At the BEEF-vdW on rev-vdW-DF2 geometries level, an ordered monolayer of the alcohol C4H10O (R-OH → RO* + H*, R = butyl, H* on a surface anion) on clean rutile SnO2 (110) surface (4.66 molecules per nm², 2 per cell) (remark: not checked against measurements; sensitive to the slab's thickness; protons moved, so the layer isn't quite the equation's product) shows a reaction energy per molecule (from the uncoated surface and the gas, negative if favourable) of -1.27 eV. According to optB88-vdW on rev-vdW-DF2 geometries, an ordered monolayer of the thiol C12H23F3S (R-SH → RS* + ½ H2, R = 12,12,12-trifluorododecyl) on bare Ir(111) (3.14 molecules per nm², 1 per cell) (remark: not checked against measurements; a thicker slab probably binds a little more strongly) has a reaction energy per molecule (from the uncoated surface and the gas, negative if favourable) of -3.14 eV. At the r2SCAN+rVV10 on rev-vdW-DF2 geometries level, an ordered monolayer of the sulfonic acid C6H6O3S (R-SO3H → RSO3* + H*, R = phenyl, H* on a surface anion) on pristine RuO2(110) (5.1 molecules per nm², 2 per cell) (remark: not checked against measurements; r2SCAN+rVV10's magnetism here may be an artefact; not every molecule is bonded to the surface; without spin, though the layer may be magnetic) shows a reaction energy per molecule (from the uncoated surface and the gas, negative if favourable) of -1.97 eV. According to BEEF-vdW on rev-vdW-DF2 geometries, an ordered monolayer of the carboxylic acid C7HF5O2 (R-COOH → RCOO* + ½ H2, R = pentafluorophenyl) on bare Co(0001) (3.17 molecules per nm², 2 per cell) (remark: not checked against measurements) has a reaction energy per molecule (from the uncoated surface and the gas, negative if favourable) of -1.14 eV and a work function of the uncoated surface of 5.14 eV. At the r2SCAN+rVV10 on rev-vdW-DF2 geometries level, an ordered monolayer of the sulfonic acid C4H10O3S (R-SO3H → RSO3* + ½ H2, R = butyl) on clean copper (100) surface (5.26 molecules per nm², 2 per cell) (remark: not checked against measurements) shows a reaction energy per molecule (from the uncoated surface and the gas, negative if favourable) of -1.85 eV and a work function of the uncoated surface of 4.66 eV. At the rev-vdW-DF2 level, an ordered monolayer of the carboxylic acid C12H25NO2 (R-COOH → RCOO* + H*, R = 11-aminoundecyl, H* on a surface anion) on adsorbate-free monoclinic HfO2(-111) surface (4.58 molecules per nm², 2 per cell) (remark: not checked against measurements) shows a reaction energy per molecule (from the uncoated surface and the gas, negative if favourable) of -3.02 eV and a reaction energy per area (from the uncoated surface and the gas, negative if favourable) of -13.8 eV/nm². At the r2SCAN+rVV10 on rev-vdW-DF2 geometries level, an ordered monolayer of the amine C8H19N (R-NH2 → RNH2*, R = octyl) on bare Ta(110) (3.72 molecules per nm², 2 per cell) (remark: not checked against measurements) shows a reaction energy per molecule (from the uncoated surface and the gas, negative if favourable) of -1.73 eV and a work function of the uncoated surface of 5.01 eV. At the optB88-vdW on rev-vdW-DF2 geometries level, an ordered monolayer of the phosphonic acid C11H25O4P (R-PO(OH)2 → RPO3H* + H*, R = 11-hydroxyundecyl, H* on a surface anion) on bare AlN(10-10) (2.59 molecules per nm², 2 per cell) (remark: not checked against measurements; protons moved, so the layer isn't quite the equation's product) shows a reaction energy per molecule (from the uncoated surface and the gas, negative if favourable) of -7.88 eV.